Calculated properties

| Formula | Theory | Remark | log₁₀ of the forward rate constant kf (s⁻¹) at 200 °C | log₁₀ of the forward rate constant kf (s⁻¹) at 300 °C | log₁₀ of the forward rate constant kf (s⁻¹) at 400 °C | Base-10 logarithm of the per-site reverse rate constant in s⁻¹ at 300 °C and unit coverages |
|---|---|---|---|---|---|---|
| the reaction Ta(NH)F5* → Ta(NH)F4* + F* on N-terminated ε-TaN(10-11) | harmonic transition-state theory on RPBE//rev-vdW-DF2 | the barrier may be far too high, as the path may not begin at the reactant's lowest pose | 7.3 | 8.3 | 9.0 | -5.4 |